We ran PBEsol on Zr2V (space group P-6m2) (on the lattice of Ti2V) and found that its electronic DOS in a window of about ±0.2 eV centered on the Fermi energy is 1.087 states/eV per atom and its average Fermi velocity is 3.110 10⁵ m/s.

We ran r²SCAN+rVV10 on CoTi (space group #129) and found that its electronic DOS in a window of about ±0.2 eV centered on the Fermi energy is 0.629 states/eV per atom, its average Fermi velocity is 2.900 10⁵ m/s, its near-EF spin polarization is -25.26 % and its maximum spin magnetic moment on a single atom is 1.702 μB.

When PtOTe (space group #156) is calculated with PBEsol (remark: doubtful), the electronic DOS in a window of about ±0.2 eV centered on the Fermi energy is 0.117 states/eV per atom.

We ran PBEsol on PbSi2Ge3 (space group #156) (biaxial ε∥ = +0.75%, (0001) plane) and found that its electronic DOS in a window of about ±0.2 eV centered on the Fermi energy is 0.144 states/eV per atom.

We ran r2SCAN on Al3Pd3Sc2 (space group #115) and found that its electronic DOS in a window of about ±0.2 eV centered on the Fermi energy is 0.684 states/eV per atom.

When MnAl3 (space group Pm-3m) is calculated with LDA (VWN), the electronic DOS in a window of about ±0.2 eV centered on the Fermi energy is 0.574 states/eV per atom, the average Fermi velocity is 4.035 10⁵ m/s, the near-EF spin polarization is -39.40 % and the maximum spin magnetic moment on a single atom is 1.919 μB.

We ran r2SCAN on ordered Sn1.5Ge0.5C (space group #156) and found that its electronic DOS in a window of about ±0.2 eV centered on the Fermi energy is 0.190 states/eV per atom.

When PdCo3B2 (space group #42) is calculated with r2SCAN, the electronic DOS in a window of about ±0.2 eV centered on the Fermi energy is 0.652 states/eV per atom, the near-EF spin polarization is -64.89 % and the maximum spin magnetic moment on a single atom is 1.487 μB.